Crystal; Space group; Case; Theory; Remark; Result
an intermediate of the gas-phase ligand exchange Ta(N(CH3)2)5 + Al(CH3)3 → Ta(N(CH3)2)4(CH3) + Al(N(CH3)2)(CH3)2; -; singlet, with both the old and the new bonds; PW6B95-D3(BJ)//ωB97X-D3(BJ); not checked against measurements; enthalpy relative to the separated reactants at 298 K -91.1 kJ mol⁻¹
the reaction Rh(EtCp)(chd)* → Rh(cyclo[C(CHCH3)CHCHCHCH])(chd)* + H* on Rh(211) precovered with 1.1 (EtCp) per nm²; -; 1.78 nm² cell, chd: 1,3-cyclohexadiene; harmonic transition-state theory on rev-vdW-DF2; "this method missed its lab check on clean surfaces' barriers; DFT didn't follow the whole path; may be too fast, as any rise to the separated fragments isn't counted"; log10(reaction probability per collision from the gas) at 300 °C, site blocking by the layer ignored 0.0
GaN(0001), with OH on three in four of the top Ga atoms and H2O on the rest, after adsorbing 7.6 HF per nm²; -; 1.05 nm² cell; RPBE//r²SCAN+rVV10; "a rebuilt layer, which a real surface needn't reach; the polar slab has an unscreened field; the starting surface has a lower form"; ΔE_vac vs. the unmodified surface (referenced to the potential deep in the slab) 0.69 eV
HfO₂(1̄11) (monoclinic, hydroxylated, terminal OH 2.3/nm², bridging OH 2.3/nm²); -; band of the O-H stretch of OH bonded to Hf (one mode per cell) at the reacting site before the step O-H* + AlMe3 → O-AlMe2* + CH4, lateral cell size 1.3 nm²; rev-vdW-DF2; such values missed their lab check in r2SCAN+rVV10; band position (harmonic approximation) 3684 cm-1
clean (100)-oriented MgO surface; -; "C atom (bonded to 3 H and C; one of 4 alike) of intact adsorbed Si(OEt)4, 0.71 nm⁻² coverage"; r²SCAN ΔSCF on r²SCAN+rVV10 geometries; not checked against measurements; "ΔBE(C 1s) relative to the C bonded to 3 H and C in gaseous tetraethyl orthosilicate -0.77 eV; initial-state part of the C 1s shift (relative to C bonded to 3 H and C in gaseous Si(OEt)4) 0.11 eV; final-state (screening) part of the C 1s shift (relative to C bonded to 3 H and C in gaseous Si(OEt)4) -0.88 eV"
a single Zn adatom on TiN(111), with a full layer of F in the places of the next N; -; -; transition-state theory on rev-vdW-DF2; "the same calculation in r2SCAN+rVV10 missed its lab check on barriers; a barrier under about 0.01 eV isn't resolved; an idealized termination; the prefactor is assumed, and may be tenfold off; only a scale, as the barrier is under 3 kT"; "hopping rate per path in the easiest direction at 25 °C 6e+12 s⁻¹; hopping rate per path in the easiest direction at 100 °C 7.5e+12 s⁻¹; hopping rate per path in the easiest direction at 250 °C 1.1e+13 s⁻¹; hopping rate per path in the easiest direction at 400 °C 1.4e+13 s⁻¹"
m-zirconium dioxide; -; silver on the zirconium site; r²SCAN with HSE06 band edges; "less sure for a partly filled d or f shell; the host's gap may be too narrow"; "(1+/1-) CTL above the VBM 1.24 eV; (1+/1-) CTL below the CBM 3.97 eV"
Hf₀.₅Zr₀.₅O₂ (polar orthorhombic Pca2₁) doped with Gd on 12.5% of the cation sublattice and charge-balanced by vacancies on 3.12% of O sites; -; (111) film, +2% biaxial strain, Hf₁₄Zr₁₄Gd₄O₆₂ SQS cell, homogeneous polarization switching via Pbcm with O crossing the cation planes; PBEsol; "the same calculation in r2SCAN+rVV10 missed its lab check; the polar phase is strongly distorted; real films switch at far lower fields"; "forward-switching intrinsic E_c, from the steepest gradient of the energy–polarization path 21.5 MV/cm; ideal coercive field from the steepest point of the switching energy profile, backward 30.8 MV/cm"
freestanding Hf₀.₅Zr₀.₅O₂ membrane with (111) faces and 6 cation layers, derived from the polar oIII polymorph (Pca2_1); -; polar axis c, Hf and Zr in alternate planes, with 1 × (OH⁻ added on the positive face and H⁺ added on the negative face), doped with 2 Y for Hf and 1 O vacancy per 45 Å² cell, dopants in the outermost cation layer at the polarization's negative face; one-shot HSE06 on r²SCAN+rVV10 orbitals and geometries; "not checked against measurements; includes a lasting rearrangement of the host"; solution energy relative to bixbyite Y₂O₃ and monoclinic HfO₂ -0.457 eV per Y
nickel monoaluminide; Pm3̄m; random substitution of aluminum by tantalum, starting from ferromagnetic order, with defects on 24% of aluminum positions, or 11.8 out of 100 sites in the crystal; PBEsol; -; "minimum interatomic distance r_min for Ta-Ta pairs 2.62 angstrom; minimum Ta–Al nearest-neighbor distance 2.79 angstrom; minimum Ta–Ni nearest-neighbor distance 2.41 angstrom; minimum interatomic distance r_min for Al-Al pairs 2.72 angstrom; minimum Al–Ni nearest-neighbor distance 2.28 angstrom; minimum interatomic distance r_min for Ni-Ni pairs 2.49 angstrom"
In₂O₃:Pb (Ia-3, [Pb] = 4.8×10²⁰ cm⁻³, 1.56% of In sites); -; r2SCAN cell dimensions of the dopant-free crystal, periodic neutral dopants on 6-coordinate sites with O ligands, local point group 2, spin-orbit effects excluded; r2SCAN; "the same calculation in HSE06 missed its lab check; another form is close in energy, and other methods may prefer it; the mass is rough, as the band is strongly mixed"; "electron optical effective mass 0.427 m_0; unscreened plasma frequency 1.24 eV"
vanadium aluminum carbide; P6₃/mmc; niobium diffusion via vacancies, Al-site substitutional–vacancy pair, vacancy also on the Al site; RPBE on r²SCAN geometries; not checked against measurements; solute–vacancy binding energy (positive = attractive) -0.01 eV
an extra Pt atom in organosilicate glass (SiCOH) with CH2 as a quarter of its bridges; -; charge 0, mean over cells' lowest sites; HSE06 on r²SCAN geometries; "not checked against measurements; the glass is a bond-switching model"; formation energy with μ_Pt set to the energy of an isolated Pt atom -2.69 eV
F-terminated m-HfO₂(1̄11) (18.3 F nm⁻²); -; "reaction Hf(NH2)* + 3 F* → Hf vacancy + HfF3(NH2)(g) at a top Hf atom (originally bonded to 6 F; already out on the surface, 6.3 Å from its lattice site), for a reconstructed variant of the surface, lateral cell area 1.31 nm²"; rev-vdW-DF2//r²SCAN+rVV10; "not checked against measurements; the surface has many rebuilt forms, and lower ones may exist; the surface is metastable, as it has a lower form"; desorption energy (E_des) of the etch product 2.31 eV
a single Sn adatom on Ru(0001), with a full layer of H in fcc hollows; -; -; RPBE; the same calculation in r2SCAN+rVV10 missed its lab check on metal adatoms; adsorption energy relative to the free atom (negative = bound) -2.790 eV
ZrSiO4; I41/amd; N on O's site, net spin 0 μB at charge +5 and 1 μB at charge +4, in a metastable form at charge +4; HSE06; "it has rearranged away from the named sites; the same atoms are lower as another defect; a lower electronic state was found; an unsure charge correction; one vibration describes it poorly; such barriers missed their lab check, and real ones can be far lower"; classical h⁺ capture barrier (CCD curve crossing, q_initial = +4) 1.16 eV
arsenic vacancy near the Al₂O₃/In₀.₅Ga₀.₅As(110) interface; -; site 9.1 Å inside In₀.₅Ga₀.₅As from interface 2, where the lower (110) face of In₀.₅Ga₀.₅As meets Al₂O₃, with 2 Ga and 2 In nearest neighbours; HSE06; one site in one model; "net spin magnetic moment in charge state +1 0.00 Bohr magnetons; minimum indium–indium separation across the vacancy in the +1 charge state 3.09 angstrom"
layer of (001)-oriented m-HfO₂ with an amorphous SiO₂ underlayer; -; "Hf atom (bonded to 6 O at 2.02 to 2.24 Å; 2.1 Å from the defect's centre; 4.0 Å into the monoclinic HfO2 from the interface) at an O vacancy (charge -1; spin moment 1 μB; 2.5 Å into the monoclinic HfO2 from the interface) in a stack"; r²SCAN ΔSCF on HSE06 geometries; "atoms' shifts narrowly missed their lab check; one small model of the interface; the mean of any spin-split line; includes a move of the unpaired electrons, which photoemission may not show; the frozen core made Hf's shifts 21% too large in test molecules"; shift in the hafnium 4f binding energy from its average in the interior of the monoclinic HfO₂ in the structure without the defect -1.61 eV
2×1-reconstructed (100) face of silicon with one hydrogen atom chemisorbed on every dimer atom; -; "band of the Si-N stretch of N bonded to two C and Si (mixed with the N-C stretch of CH3 bonded to N; N-C stretch of CH2 bonded to C and N; one mode per cell) at the reacting site after the step Si-H* + Hf(NEtMe)4 → Si-NEtMe* + HfH(NEtMe)3, lateral cell size 1.2 nm²"; PBEsol; the product may have lower forms; average interatomic distance in the bonds that stretch 1.737 angstrom
4H-polytype SiC(0001) otherwise covered by H; -; reaction H(g) + SiH2Cl* → SiH2* + HCl(g) (abstraction by a radical) at a surface Si atom, H adsorbed on a neighbouring Si atom, 0.98 nm² slab cell; transition-state theory on r²SCAN+rVV10; this method missed its lab check on barriers; "log10 of the rate in s⁻¹ per unoccupied site for gas-phase reactant at 1 Torr crossing the barrier at 1100 °C 4.6; log10 of the rate in s⁻¹ per unoccupied site for gas-phase reactant at 1 Torr crossing the barrier at 1350 °C 4.8; log10 of the rate in s⁻¹ per unoccupied site for gas-phase reactant at 1 Torr crossing the barrier at 1600 °C 4.9"
rearranged form of bare β-Si3N4(0001); -; one impact of a neutral 25 eV Cl atom, incident along the normal, on a line that passes 1.78 Å from N 0.8 Å below the top and 0.46 Å from Si 1.9 Å below the top, slab at 0 K, depths below the host's highest atom, negative above it; r²SCAN molecular dynamics; one trajectory, not a mean; "kinetic energy of the target slab 40.2 fs into the simulation 10.46 eV; kinetic energy of the target slab 57.7 fs into the simulation 5.96 eV; kinetic energy of the target slab 140.1 fs into the simulation 6.60 eV; kinetic energy of the target slab 293.2 fs into the simulation 3.43 eV; kinetic energy of the target slab 461.6 fs into the simulation 1.63 eV; kinetic energy of the target slab 632.8 fs into the simulation 1.04 eV"
zinc-blende gallium phosphide; F4̄3m; vacancy-tellurium pair (V_Ga–Te_P), charge +1, spin 3/2, about C3v symmetry, nucleus: Ga with 4 P at 2.35 to 2.37 Å, 2.36 Å from the atom with the most spin, mean of 3 alike; HSE06; "the ground state is unsure; the isotropic part lacks core polarization"; "Fermi contact term for ⁶⁹Ga -14.8 MHz; b(⁶⁹Ga) (axial hf term, A∥ = a + 2b) 1.54 MHz"
2H-aluminum nitride; -; sodium on the aluminum site, overall spin moment 2 μB when the defect charge is 0, 1 μB when it is -1, metastable arrangement when it is -1; HISS; such values missed their lab check; "PL FWHM (0 K, electron capture, initial charge 0) 0.60 eV; free-to-bound emission linewidth at 0 K (hole capture in charge state -1) 0.56 eV"
gallium arsenide; F4̄3m; Sb substituting for As at the As-core 60° perfect dislocation, Burgers vector 1/2⟨110⟩, line along ⟨110⟩, glide plane (111), core structure: glide set, with a 5/7 ring and a single period, one defect per 16.0 Å of line; r2SCAN; this method missed its lab check in Si; E_b to the dislocation (q = 0, E_b > 0 attractive) 0.38 eV
β-Ga2O3; C2/m; F on O's site next to Mg on Ga's site, charge +1, spin 1/2, on the O site with 3 Ga at a mean 1.91 Å and the Ga site with 6 O at a mean 2.00 Å, about C1 symmetry, nucleus: Ga with 4 O at 1.80 to 1.92 Å, 1.92 Å from the atom with the most spin; r²SCAN on HSE06 geometries; -; "e²qQ/h for ⁶⁹Ga 29.3 MHz; integrated spin magnetization in the atom's Voronoi volume -0.006 electrons"
Au at an Ta site in a-TaB₂; -; mean across local environments, one per site; PBEsol on r²SCAN geometries; "not checked against measurements; a learned potential made the glass; some hops end in hardly any well; sites were chosen for an easy hop of the host's atom"; energy barrier for hopping into an adjacent Ta vacancy 0.37 eV
W(110), with half a layer of O in threefold hollows (2×1); -; "Cl atom (in Cl3Hf; bonded to Hf, and to 2 W of the surface) of the adsorbed product of the step HfCl4 → HfCl3* + Cl*, coverage 0.88 per nm²"; r²SCAN+rVV10; the product may have lower forms; "Cl–Hf bond length 2.57 angstrom; shortest Cl–W bond length to the surface 2.63 angstrom; largest Cl(adsorbate)–W(surface) bond distance 2.97 angstrom; z − z(top heavy atom of the adsorbate-free surface) 1.3 angstrom"
isolated Cd atom on defective free-standing ML GaSe (one V_Se, upper face); -; -; rev-vdW-DF2 on r²SCAN+rVV10 geometries; "the same calculation in r2SCAN+rVV10 missed its lab check; a lower state that displaces an atom of the sheet isn't counted"; "E_bind at the most favourable binding site, free-atom reference, positive when bound 0.25 eV; ΔE at the most stable site, relative to an adatom on the defect-free sheet -0.13 eV"
[Ba(C₆H₅O₂)(H₂O)₈]⁺ dissolved in water; -; "capped square antiprismatic, singlet, ligand bound by 1 phenolic O, protonated at phenolic O; ligand, in any protonation state: catecholate"; ωB97M-V/SMD//B3LYP-D4 with no outer waters; -; "IAO partial charge of Ba 1.82 e; ligand IAO charge, catecholate -0.95 e; mean IAO charge of the aqua ligands 0.02 e; max q_IAO(H) 0.422 e"
clean (101̄0) surface of wurtzite ZnO; -; "surface Zn atom (bonded to 3 O, and to Cl of the adsorbate; level with the adsorbate-free surface's top heavy atom; one of 2 alike) beside intact adsorbed HfCl4, 0.75 nm⁻² coverage"; HSE06 ΔSCF on r²SCAN+rVV10 geometries; "its lab check passed, but had no case like this; its calibration, in a metal, may not carry over"; Zn 2p3/2 binding energy (referenced to the vacuum level of the adsorbate-free surface, calibrated to one measured line) 1026.52 eV
hydroxylated α-Al₂O₃ (0001) with a bridging OH density of 15.3 nm⁻²; -; "reaction O-Zr(NEtMe)3* + H2O → O-Zr(NEtMe)2(OH)* + HNEtMe (co-reactant's ligand exchange; following O-H* + Zr(NEtMe)4 → O-Zr(NEtMe)3* + HNEtMe; the grafted Zr is bonded to one O and two OH of the surface), periodic cell with a 1.37 nm² cross section"; r²SCAN+rVV10; -; "energy of the slab's highest occupied state with respect to vacuum prior to reaction -4.56 eV; vacuum-referenced LUMO level of the slab prior to the reaction -0.84 eV; vacuum-aligned highest occupied eigenvalue of the slab in the final state without any gas-phase product -4.72 eV; E_LUMO of the reacted slab vs. vacuum (any gas-phase product removed) -1.06 eV"
amorphous In-Ga-Zn oxide (In:Ga:Zn = 1:3:6); -; "Ga atom (with a share of the trapped electrons; neighbours O at 1.91, 1.93 and 1.96 Å; nearest metal Zn at 2.55 Å; 1.65 Å from the defect) at an O vacancy with one H 2.5 Å away (charge -1; as H on metal; the missing O was bonded to 1 Ga and 2 Zn; the metals nearest to the vacant site are Zn at 1.3 Å, Ga at 1.7 Å, Ga at 2.8 Å, Zn at 2.9 Å and Zn at 3.4 Å)"; HSE06 on r²SCAN geometries; "such values missed their lab check; a learned potential made the glass; metals trap two of the electrons, and in HSE06 such forms are almost never as stable as charge +1"; "quadrupole interaction constant C_Q of the ⁷¹Ga nucleus -26.5 MHz; quadrupole asymmetry parameter η 0.30"